First-principles data

When the reaction Si-N + H2S → Si-SH + H-N of one molecule with one Si-N bond in amorphous SiOCN with 11 at.% H (Si40O40N18C10H14 model) (at one 1.74 Å bond picked for a low transition state, with the attacked Si bonded to 1 O, 1 N and 2 C, and the leaving N to 1 H and 2 Si at angles of 113° and 121° to the bond, at the transition state) is calculated with r2SCAN+rVV10 (remark: the glass is a bond-switching model; the attacked bond doesn't fully break), the distance of the departing nitrogen atom from the attacked silicon atom is 1.85 angstrom, the internuclear distance r between the attacked silicon and the sulfur of the attacking molecule is 2.93 angstrom, the separation of the migrating hydrogen from the molecule-derived sulfur is 1.87 angstrom and the N···H distance (leaving atom to transferred atom) is 1.15 angstrom.

We ran r2SCAN+rVV10 on t-phase ZrO2 (space group P42/nmc) with 6.25 cation% Mg and 12.5 cation% Nb (0 GPa, Zr26Nb4Mg2O64 quasirandom supercell, single configuration) (remark: this method missed its lab check) and found that its energy relative to the polar orthorhombic Pca2_1 phase is 21.2 meV per formula unit.

We ran RPBE on r2SCAN geometries on a gallium-on-platinum substitution in PtAl2 (platinum dialuminide) (No. 225) (rich limits from the elemental reference phases or the onset of spontaneous vacancy formation, neglecting secondary compound phases) (remark: not checked against measurements) and found that its Ga impurity formation energy in the Pt-rich limit, referenced to bulk Ga is 2.23 eV and its Ga impurity formation energy in the Al-rich limit, referenced to bulk Ga is -0.40 eV.

When an O atom (bonded to 3 In and 1 Zn at 2.09 to 2.19 Å) in a-InGaZnO (In:Ga:Zn = 3:2:1) (quenched sample no. 4, free of defects) is calculated with LAK on r2SCAN geometries (remark: such values missed their lab check; a learned potential made the glass), the ¹⁷O quadrupolar coupling constant C_Q is -2.40 MHz.

We ran r2SCAN+rVV10 on a top Mn atom (originally bonded to 5 Cl) carrying 1 OiPr (the surface has 1 Cl fewer) on (10-14) surface of MnCl2 (lateral cell area of 1.58 nm²) and found that its Bader charge of the Mn atom is 1.43 e, its total Bader charge of the ligands is -0.71 e, its distance the Mn atom is displaced outwards is -0.10 angstrom, its bond length from the Mn atom to its nearest bonded surface atom is 2.40 angstrom and its number of bonds still linking the Mn atom to the surface is 3.

When the reaction Ge-O + NH3 → Ge-NH2 + H-O of one molecule with one Ge-O bond in amorphous GeO2 (at one 1.76 Å bond picked as typical, with the attacked Ge bonded to O at 1.76, O at 1.76, O at 1.76 and O at 1.77 Å, and the leaving O to 2 Ge at an angle of 126° to the bond) is calculated with rev-vdW-DF2 on r2SCAN+rVV10 geometries (remark: not checked against measurements; a learned potential made the glass; other bonds change too; includes a lasting rearrangement of the glass), the energy of the unreacted molecule adjacent to the bond vs. the isolated molecule and guest-free glass is -0.98 eV.

When the gas-phase dissociation Ti(OMe)4(SMe2)⁻ → Ti(OMe)3(SMe2) + OCH3⁻ is calculated with ωB97M-V//ωB97X-D3(BJ) (remark: not checked against measurements), the D(0 K) is 2.91 eV.

We ran DD-PBE0 on HSE06 geometries on the hydrogen interstitial adjacent to a lithium-on-gallium substitution in β-gallia (charge 0, spin 1/2, on the Ga site with 4 O at a mean 1.84 Å, about C1 symmetry, nucleus: Ga with 4 O at 1.83 to 1.86 Å, 3.28 Å from the atom with the most spin) (remark: the isotropic part lacks core polarization) and found that its gallium-69 contact hyperfine constant is -16.2 MHz and its dipolar hyperfine coupling T(⁶⁹Ga) (A∥ = A_iso + 2T) is 0.53 MHz.

When a Si atom (in Cl3Si; bonded to 3 Cl, and to N of the surface) of the adsorbed product of the step Si2Cl6 → SiCl3* + SiCl3* (SiCl3 = trichlorosilyl) on clean AlN(10-10) slab (adsorbed at a surface density of 1.08 × 10¹⁴ per cm²) is calculated with PBEsol ΔSCF on r2SCAN+rVV10 geometries (remark: not checked against measurements; the product may have lower forms), the Si 2p3/2 binding energy shift relative to Si bonded to 3 Cl and Si in gas-phase Si2Cl6 is -0.91 eV.

We ran PBEsol ΔSCF on r2SCAN+rVV10 geometries on a C atom (in a molecule with no bond to the surface; bonded to 3 H and Si; one of 6 alike) of intact adsorbed SiMe3(NHSiMe3) on bare Ir(111) (coverage 0.98 per nm²) (remark: not checked against measurements; at best metastable, as a reacted form is lower; the hole is probably overscreened in this small cell) and found that its core-level C 1s binding-energy shift (relative to C bonded to 3 H and Si in gaseous SiMe3(NHSiMe3), after adding the adsorbate-free surface's work function) is -0.20 eV.

When the band of the bend of OH bonded to two Zn (the lower in wavenumber of 2 such; one mode per cell) at the reacting site after the step O-H* + MoO2Cl2 → O-MoO2Cl* + HCl on amorphous InGaZnO4 with 6.9 OH per nm² (1.2 nm² cell) is calculated with rev-vdW-DF2 (remark: such values missed their lab check in r2SCAN+rVV10; one small patch, and a learned potential made the glass; the product may have lower forms), the harmonic vibrational frequency is 615 cm⁻¹.

We ran rev-vdW-DF2//r2SCAN+rVV10 on the reaction Ga(C2H5)2* + F* → GaF(C2H5)2(g) at the added Ga atom (originally bonded to 6 F) on GaF3(01-12) with an extra GaF3 formula unit (lateral cell area of 2.01 nm²) (remark: not checked against measurements) and found that its ΔE_des of the etch product is 2.40 eV.